{"formula": "OH-terminated amorphous SiO₂ (4.1 OH nm⁻²)", "case": "RuO4 adsorbed on a full inhibitor layer of methanesulfonic acid (bound by MeSO3H + OH* → CH3SO3* + H2O; 3.4 per nm²), less one molecule per cell,, A = 1.45 nm² per cell", "xc": "r²SCAN+rVV10", "remark": "not checked against measurements; one patch of a glass that a learned potential made; the slab has a lower form", "adsorption energy for molecular (undissociated) adsorption, negative if favourable [eV]": -0.61}
{"formula": "low-density amorphous InGaZnO₄ (5.24 g/cm³)", "case": "O atom (bonded to 2 In and 1 Ga; to 1 In, 1 Ga and 1 Zn without the defect; 3.64 Å from the defect) at interstitial H (charge -1; as a hydroxyl; nearest metals Zn at 2.5 Å, Ga at 2.7 Å, In at 2.9 Å, Ga at 3.3 Å and Ga at 3.6 Å)", "xc": "LAK on r²SCAN geometries", "remark": "such values missed their lab check; a learned potential made the glass; metals trap two of the electrons, and in HSE06 such forms are almost never as stable as charge +1; includes a lasting rearrangement of the glass; the sign means little, as η is near 1", "C_Q(¹⁷O) [MHz]": -3.76}
{"formula": "monoclinic HfO2", "sg": "P21/c", "case": "P on Hf's site, net spin 0 μB at charge +1 and 1 μB at charge 0, in a metastable form at charge 0", "xc": "HSE06 hybrid DFT", "remark": "one charge is never the lowest (negative U); the host also self-traps holes; such energies were too low in their lab check", "vertical photoluminescence energy for hole capture at charge 0 [eV]": 3.88}
{"formula": "reaction Ru(EtCp)2* + O* → Ru(EtCp)* + cyclo[C(CH2CH3)(O)CHCHCHCH]* on Ru(0001) precovered with 5.0 O per nm²", "case": "in-plane cell area 1.59 nm²", "xc": "optB88-vdW//rev-vdW-DF2", "remark": "the same calculation in rev-vdW-DF2 missed its lab check on clean surfaces' barriers; the clean surface's value is doubtful; DFT didn't follow the whole path; the clean surface's cell may differ in width; it binds differently on the clean surface", "transition-state energy relative to that on the clean surface, both referenced to the gas phase [eV]": 1.42}